crystal & symmetry & system & theory & remark & result \\
\hline
CsAlCl4(100) surface & Pnma & top layer Cl, then Cs, from the bulk band edges & HSE06 & - & CBM depth below vacuum 0.99 eV \\
La2ZnRhO6 & P21/c & neutral V_La, La-rich & r²SCAN & - & E_f (unrelaxed) 12.39 eV; total moment difference (final − initial) 3 μ_B \\
alpha-CaSiO3 & C2/c & Dy_Ca, Wyckoff position 4e at (0, 0.0, 0.25) & HSE06 & 4f levels left out & (+/−) transition level above the valence band 6.11 eV; (+/−) transition level below the conduction band 0.43 eV \\
AuAl5Te8 & P-42m & neutral V_Te, Wyckoff 4n, x = 0.27, y = 0.27, z = 0.88, tellurium-rich growth & r2SCAN+rVV10 & - & defect formation energy 1.35 eV \\
Zn3P2S8(001) surface & P-4n2 & top layer a half layer of Zn, then Zn and 2 S, from the bulk band edges & r²SCAN & - & CBM depth below vacuum 4.16 eV \\
Cu2O & Pn-3m & H_i–V_O complex & HSE06 & - & Eb (neutral pair from neutral constituents, energy released on pairing) 0.38 eV \\
C4H6Mn2O6 & P21/c & (010) surface, ending in O (out of H2O) over 2 H (out of H2O), O, C, Mn, C, HO, HO, C, Mn, C, O, H2O, H2O and O & r2SCAN+U+rVV10 & - & sphere-integrated magnetic moment of the topmost manganese atoms 3.98 μ_B \\
CdS & P63mc & Ag_Cd, Wyck. 2b, frac. coords. 1/3 2/3 0.83 & r2SCAN+rVV10 with HSE06 band edges & further charges may be stable & number of unpaired electrons in the 0 charge state 1; number of unpaired electrons in the -1 charge state 0.00 \\
Na2BeB2O5 & C2/c & N_O, Wyckoff position 4e at (0, 0.43, 0.25) & r2SCAN with HSE06 band edges & - & number of unpaired electrons in the +3 charge state 0.00; number of unpaired electrons in the 0 charge state 1; number of unpaired electrons in the -1 charge state 0.00 \\
AgInGeTe4 & I-4 & In on Ge's site, in the growth that favours it most & r2SCAN+rVV10 with HSE06 band edges & - & defect formation energy at mid-gap 0.22 eV \\
HfVSe4 & C2/m & - & r2SCAN+rVV10 & - & exfoliation energy 19.0 meV/Å^2; E_exf 71 meV atom⁻¹; E_exf (lower-energy stacking) 21.5 meV/Å^2; monolayer DOS at EF 0.22 per eV per atom; monolayer WF 5.78 eV \\
PdAg2S(110) surface & Cmcm & top layer Ag, then S, Ag and 2 Pd & r²SCAN & - & mean in-plane tensile surface stress 1.9 N/m \\
Ba7CaIr2O12(11-20) surface & R32 & top layer 2 Ba, then 2 O, from the bulk band edges & r²SCAN & The ionisation energy lies outside the usual range, so it may be wrong & CBM depth below vacuum 1.96 eV \\
CuNb13O33 & C2/m & - & r²SCAN & - & energy above hull (E_hull) 3 meV atom⁻¹; cohesive energy Ec 6.67 eV per atom; crystallographic density Dx 4.47 g/cm^3 \\
HgGa4Sb4Te & R3m & Li_Hg, optimal growth conditions for forming the defect & r2SCAN+rVV10 with HSE06 band edges & - & defect formation energy at mid-gap 0.30 eV \\
Mn2HfS4 & P4122 & neutral V_Mn, Wyckoff 4c, x = 0.25, y = 0.25, z = 0.38, manganese-rich & r²SCAN & - & E_f (unrelaxed) 3.02 eV; total moment difference (final − initial) 3 μ_B \\
ZnSc2O4 & Fd-3m & Sc_Zn & r2SCAN with HSE06 band edges & - & (+/0) donor level above the valence band 4.85 eV; (+/0) donor level below the conduction band 0.03 eV \\
Na2Pd3O4(011) surface & Immm & top layer Pd, then O, from the bulk band edges & r²SCAN & - & CBM depth below vacuum 3.60 eV \\
Ca9CdO10 & C2/m & H_i & r2SCAN with HSE06 band edges & - & (+/−) transition level above the valence band 3.66 eV; (+/−) transition level below the conduction band 1.43 eV \\
anti-Ruddlesden–Popper Ba4As2O & I4/mmm & (101) surface, ending in BaO over Ba, from the bulk band edges & HSE06 & - & E_vac − E_VBM 2.22 eV \\
MnSe2O5(001) surface & C2/c & top layer Se, then O & r2SCAN+U & - & mean in-plane tensile surface stress 1.2 N/m \\
Cu2ZnSiS4 & Pmn21 & - & r2SCAN with HSE06 band edges & - & p-type pinning energy E_pin(p) − E_VBM 0.14 eV; n-type doping limit below the CBM 1.50 eV \\
Ba3V2O7 & I4/mmm & O migration by the vacancy mechanism, charge: -2, path: the easiest that leads in all three directions & r2SCAN+U on a learned potential's paths & - & activation energy for migration in all three dimensions 2.45 eV \\
NdSF & P4/nmm & S on F's site & HSE06 & 4f levels left out & (+/−) transition level above the valence band 1.03 eV; (+/−) transition level below the conduction band 1.13 eV \\